We ran HSEsol on a substitutional titanium impurity at the gallium site in wurtzite GaN [P6₃mc, hexagonal] (ground-state structure at each charge state q) (remark: not checked against measurements) and found that its transition level above valence band (+1/0) is 3.03 eV, its pressure coefficient of the transition level's height above the valence band (+1/0) is 10 meV/GPa and its pressure coefficient of the transition level's depth below the conduction band (+1/0) is 27 meV/GPa.
When interstitial tantalum in hafnium zirconium oxide HfZrO₄ [P1̄, triclinic] (alloy with ordered site occupancies) is calculated with r2SCAN with HSE06 band edges (remark: a lower state may be missing; spin-orbit coupling matters here, and is left out; less sure for a partly filled d or f shell; an unsure finite-size correction; the host's gap may be too narrow), the transition level above valence band (+5/+4) is 2.12 eV, the transition level below conduction band (+5/+4) is 3.26 eV, the transition level above valence band (+4/+3) is 2.95 eV and the transition level below conduction band (+4/+3) is 2.43 eV.
We ran r2SCAN+rVV10+SOC on Re_W with an adjacent Se vacancy in freestanding single-layer 2H-WSe₂ (remark: such values missed their lab check) and found that its transition level above valence band (+1/0) is 0.06 eV, its transition level below conduction band (+1/0) is 1.35 eV, its transition level relative to the vacuum level (+1/0) is -5.03 eV, its transition level above valence band (0/-1) is 1.15 eV, its transition level below conduction band (0/-1) is 0.26 eV and its transition level relative to the vacuum level (0/-1) is -3.94 eV.
We ran HISS on the gold-aluminum pair (Au_Si–Al_Si) in diamond cubic Si (μ_tot(q = +1) = 1 μB, μ_tot(q = 0) = 2 μB) (remark: the spin is unsure; this method missed its lab check) and found that its transition level above valence band (+1/0) is 0.19 eV and its transition level below conduction band (+1/0) is 1.23 eV.
When interstitial carbon in baddeleyite-type HfO₂ (μ_tot(q = +2) = 0 μB, μ_tot(q = +1) = 1 μB) is calculated with DD-r2SCAN, the transition level above valence band (+2/+1) is 3.93 eV and the transition level below conduction band (+2/+1) is 2.65 eV.
When CN on S's site in free-standing monolayer 2H-WS2 is calculated with HSE06 (remark: such values missed their lab check), the transition level above valence band (+1/0) is 0.76 eV, the transition level below conduction band (+1/0) is 1.60 eV, the transition level relative to the vacuum level (+1/0) is -5.36 eV, the transition level above valence band (0/-1) is 1.90 eV, the transition level below conduction band (0/-1) is 0.46 eV and the transition level relative to the vacuum level (0/-1) is -4.21 eV.
We ran HSE06 on the chlorine-carbon pair (Cl_O–C_O) in beta-Ga₂O₃ (ground-state structure at each charge state q) (remark: its two charges lie on unlike sites or axes; not checked against measurements) and found that its transition level above valence band (+1/-1) is 3.22 eV, its pressure coefficient of the transition level's height above the valence band (+1/-1) is 14 meV/GPa and its pressure coefficient of the transition level's depth below the conduction band (+1/-1) is 32 meV/GPa.
We ran HSE06 on single Li adatom on a freestanding 1T-SnS₂ monolayer (remark: a shallow level, mostly set by the cell's size; depends on the cell's size; such values missed their lab check) and found that its transition level above valence band (+1/0) is 2.08 eV, its transition level below conduction band (+1/0) is 0.45 eV and its transition level relative to the vacuum level (+1/0) is -5.37 eV.
When Mo-substitutional Sb in freestanding ML 2H-MoS₂ is calculated with rev-vdW-DF2 (remark: such values missed their lab check), the transition level above valence band (+1/0) is -0.02 eV, the transition level below conduction band (+1/0) is 1.75 eV, the transition level relative to the vacuum level (+1/0) is -6.18 eV, the transition level above valence band (0/-1) is 0.83 eV, the transition level below conduction band (0/-1) is 0.90 eV and the transition level relative to the vacuum level (0/-1) is -5.33 eV.
We ran DD-r2SCAN on interstitial Fe in 4H-SiC [P63mc] (in its lowest form at each charge) (remark: not checked against measurements) and found that its transition level above valence band (+1/0) is 2.06 eV, its pressure coefficient of the transition level's height above the valence band (+1/0) is 2 meV/GPa and its pressure coefficient of the transition level's depth below the conduction band (+1/0) is 1 meV/GPa.
We ran r2SCAN with HSE06 band edges on interstitial tantalum in beta-Si₃N₄ (remark: a lower state may be missing; spin-orbit coupling matters here, and is left out; less sure for a partly filled d or f shell; an unsure finite-size correction; the host's gap may be too narrow) and found that its transition level above valence band (+3/+2) is 0.72 eV and its transition level below conduction band (+3/+2) is 5.04 eV.
When Si on La's site in hexagonal La2O3 [P-3m1] (in its lowest form at each charge) is calculated with HSE06 (remark: not checked against measurements), the transition level above valence band (+1/-1) is 4.70 eV, the pressure coefficient of the transition level's height above the valence band (+1/-1) is 21 meV/GPa and the pressure coefficient of the transition level's depth below the conduction band (+1/-1) is -16 meV/GPa.
We ran DD-r2SCAN on the vacancy-phosphorus pair (V_O–P_Si) in low quartz (SiO₂) (N↑ − N↓ equivalent to 1 μB at q = 0 and 0 μB at q = -1, higher-lying local minimum at q = -1) and found that its transition level above valence band (0/-1) is 8.10 eV and its transition level below conduction band (0/-1) is 2.48 eV.
We ran r2SCAN+rVV10 with HSE06 band edges on interstitial carbon in 2H-MoTe₂ (remark: a lower state may be missing; a charge may not be stable) and found that its transition level above valence band (+2/+1) is 0.34 eV, its transition level below conduction band (+2/+1) is 0.85 eV, its transition level above valence band (+1/0) is 0.35 eV and its transition level below conduction band (+1/0) is 0.83 eV.
We ran DD-r2SCAN on the vacancy-oxygen pair (V_N–O_N) in wurtzite AlN (ground-state structure at each charge state q) (remark: not checked against measurements) and found that its transition level above valence band (+1/0) is 4.60 eV, its pressure coefficient of the transition level's height above the valence band (+1/0) is 5 meV/GPa and its pressure coefficient of the transition level's depth below the conduction band (+1/0) is 39 meV/GPa.
When interstitial potassium in α-Al₂O₃ is calculated with r2SCAN with HSE06 band edges + a polaron self-interaction correction (remark: a lower state may be missing; the host's gap may be too narrow), the transition level above valence band (+1/0) is 6.55 eV and the transition level below conduction band (+1/0) is 1.56 eV.
We ran r2SCAN+rVV10+SOC on O on an outer site of N in free-standing monolayer WSi2N4 (remark: one charge is never the lowest in HSE06 (negative U); such values missed their lab check) and found that its transition level above valence band (+1/0) is 1.73 eV, its transition level below conduction band (+1/0) is 0.49 eV, its transition level relative to the vacuum level (+1/0) is -3.48 eV, its transition level above valence band (0/-1) is 1.66 eV, its transition level below conduction band (0/-1) is 0.57 eV and its transition level relative to the vacuum level (0/-1) is -3.56 eV.
We ran r2SCAN with HSE06 band edges + a polaron self-interaction correction on C on Zr's site in ZrO2 [Pca21] (remark: the host's gap may be too narrow; the carriers probably lie mostly on the host's atoms) and found that its transition level above valence band (+1/0) is 0.94 eV and its transition level below conduction band (+1/0) is 4.56 eV.
We ran HSE06 on an adatom of Bi on free-standing monolayer 1T-PtSe2 (remark: such values missed their lab check) and found that its transition level above valence band (+1/0) is 0.51 eV, its transition level below conduction band (+1/0) is 1.47 eV, its transition level relative to the vacuum level (+1/0) is -5.62 eV, its transition level above valence band (0/-1) is 1.20 eV, its transition level below conduction band (0/-1) is 0.78 eV and its transition level relative to the vacuum level (0/-1) is -4.94 eV.
When a substitutional nickel impurity at the germanium site in orthorhombic GeSe is calculated with G0W0 from r2SCAN + r2SCAN+rVV10 relaxation energies (remark: less sure for a partly filled d or f shell; not converged with the cell's size; not checked against measurements), the transition level above valence band (-1/-2) is 1.08 eV.
We ran G0W0 from r2SCAN + r2SCAN relaxation energies on interstitial Cl in BN [F-43m] (remark: a lower state may be missing; the host's gap may be too narrow; not converged with the cell's size; not checked against measurements) and found that its transition level above valence band (+1/0) is 3.95 eV.
When a substitutional hydrogen impurity at the selenium site in γ-InSe [R3m, rhombohedral] (site 3a, first coordination shell 3 × In, average site–In distance 2.65 Å) is calculated with G0W0 from r2SCAN + r2SCAN+rVV10 relaxation energies (remark: not converged with the cell's size; not checked against measurements), the transition level above valence band (+1/-1) is 0.85 eV.
When substitutional arsenic in diamond-cubic Ge is calculated with HSE06 + a hydrogenic model with r2SCAN's band mass (remark: an unsure finite-size correction; spin-orbit coupling matters here, and is left out; too shallow, from the light mass at Γ; not converged with the cell's size; this method missed its lab check), the transition level above valence band (+1/0) is 0.76 eV and the transition level below conduction band (+1/0) is 0.00 eV. When Ge (Fd-3m) is measured, the defect level below the conduction band is 0.014 eV (for As, donor, ground state). When Ge (diamond, Fd-3m) is measured, the defect level below the conduction band is 0.013 eV (for As, donor).
We ran r2SCAN with HSE06 band edges on interstitial As in Si2ON2 [Cmc21] (remark: a lower state may be missing; an unsure finite-size correction; the host's gap may be too narrow) and found that its transition level above valence band (+3/+2) is 0.41 eV, its transition level below conduction band (+3/+2) is 6.20 eV, its transition level above valence band (+2/+1) is 1.76 eV, its transition level below conduction band (+2/+1) is 4.86 eV, its transition level above valence band (-1/-3) is 4.90 eV and its transition level below conduction band (-1/-3) is 1.72 eV.